Calculated properties

formula  space group  case  method  remark  result
AuLaSi  P6_3/mmc  -  vdW-DF-cx  -  near-Fermi-level density of states (DOS, window half-width ≈ 0.4 eV) 0.593 states/eV per atom
AuSb2S2  P-1  Cd substituting for Au, 1 in 6  r2SCAN+rVV10  -  near-Fermi-level density of states (DOS, window half-width ≈ 0.4 eV) 0.189 states/eV per atom
MoIr3  P63/mmc  Sb substituting for Mo, 1 in 6  GGA-PBEsol  -  near-Fermi-level density of states (DOS, window half-width ≈ 0.4 eV) 0.589 states/eV per atom
As8Hf2Ni3Zr2  P-4m2  -  r²SCAN  -  near-Fermi-level density of states (DOS, window half-width ≈ 0.4 eV) 0.404 states/eV per atom
CCr2N3W2  P-6m2  Mo dopant on a W site (MoW), with 12.5% molybdenum  AM05  -  near-Fermi-level density of states (DOS, window half-width ≈ 0.4 eV) 0.569 states/eV per atom
NiAs-type AlP  P63/mmc  Ir substituting for Al, 2.78% Ir  SCAN+rVV10  doubtful  near-Fermi-level density of states (DOS, window half-width ≈ 0.4 eV) 0.167 states/eV per atom
HfSiW  Pnma  Zn dopant on a W site (ZnW), site fraction 1/8  HSE  -  near-Fermi-level density of states (DOS, window half-width ≈ 0.4 eV) 0.307 states/eV per atom
YScCu  P31m  neutral Sc vacancy, 27-atom cell  HISS  -  near-Fermi-level density of states (DOS, window half-width ≈ 0.4 eV) 0.580 states/eV per atom
Ti5Fe4Ga  P4/mmm  neutral Fe-on-Ti antisite (site 3 of 3), 40-atom cell  r²SCAN  -  near-Fermi-level density of states (DOS, window half-width ≈ 0.4 eV) 0.478 states/eV per atom; spin polarization near the Fermi level 19.06 %; net spin magnetic moment per cell 5.585 Bohr magnetons; maximum local spin moment 2.828 Bohr magnetons
O6UV2  P-31m  In dopant on a vanadium site (In(V)), site fraction 1/6  LDA+U  doubtful  near-Fermi-level density of states (DOS, window half-width ≈ 0.4 eV) 0.436 states/eV per atom; spin polarization near the Fermi level 82.89 %
AsRu5Ta2  Pbam  Ti dopant on a Ta site (TiTa), site fraction 1/8  r²SCAN  -  near-Fermi-level density of states (DOS, window half-width ≈ 0.4 eV) 0.450 states/eV per atom
Ag6Sn2Sr  P4/mmm  -  r²SCAN  -  near-Fermi-level density of states (DOS, window half-width ≈ 0.4 eV) 0.282 states/eV per atom
RuCoZn6  Pmm2  -  HSE  -  near-Fermi-level density of states (DOS, window half-width ≈ 0.4 eV) 0.323 states/eV per atom
Y4Au3Zn  Pmm2  neutral Au vacancy (site 2 of 3), 32-atom cell  GGA-PBEsol  -  near-Fermi-level density of states (DOS, window half-width ≈ 0.4 eV) 0.864 states/eV per atom
C2Hf3N4Ti5  P1  -  r2SCAN+rVV10+SOC  -  near-Fermi-level density of states (DOS, window half-width ≈ 0.4 eV) 0.339 states/eV per atom
rhombohedral Sb  -  Pt on a lattice site (PtSb), site fraction 1/32  r2SCAN+SOC  -  near-Fermi-level density of states (DOS, window half-width ≈ 0.4 eV) 0.303 states/eV per atom
MgY2Al  P4/mmm  Ga substituting for Al, 1 in 8  r²SCAN  -  near-Fermi-level density of states (DOS, window half-width ≈ 0.4 eV) 0.657 states/eV per atom
Al4Cu3La2Pt  P-4m2  Tl dopant on an Al site (TlAl) (site 2 of 3), site fraction 1/16  LDA  -  near-Fermi-level density of states (DOS, window half-width ≈ 0.4 eV) 0.663 states/eV per atom
Ba2AuCu3As4  P-4m2  neutral As vacancy (site 2 of 3), 40-atom cell  HSE  -  near-Fermi-level density of states (DOS, window half-width ≈ 0.4 eV) 0.301 states/eV per atom
As2Mo  C2/m  Ca dopant on a Mo site (CaMo), with 25% calcium  LDA  -  near-Fermi-level density of states (DOS, window half-width ≈ 0.4 eV) 0.340 states/eV per atom
Ga2Pt2Zn  P-3m1  -  optB86b-vdW  -  near-Fermi-level density of states (DOS, window half-width ≈ 0.4 eV) 0.314 states/eV per atom
YAl4Sn  F-43m  neutral Y-on-Sn antisite, 48-atom cell  GGA-PBEsol  -  near-Fermi-level density of states (DOS, window half-width ≈ 0.4 eV) 0.570 states/eV per atom
VMnFeGa  F-43m  Mg substituting for Mn, 1 in 8  GGA-PBEsol  -  near-Fermi-level density of states (DOS, window half-width ≈ 0.4 eV) 0.728 states/eV per atom; spin polarization near the Fermi level -48.12 %; net spin magnetic moment per cell 5.886 Bohr magnetons; maximum local spin moment 1.728 Bohr magnetons
Al2Co3Hf  P-3m1  Ir dopant on a Co site (IrCo) (next to 4 Al and 4 Hf), site fraction 1/18  GGA-PBEsol  -  near-Fermi-level density of states (DOS, window half-width ≈ 0.4 eV) 0.535 states/eV per atom; spin polarization near the Fermi level 24.43 %; net spin magnetic moment per cell 5.832 Bohr magnetons; maximum local spin moment 0.480 Bohr magnetons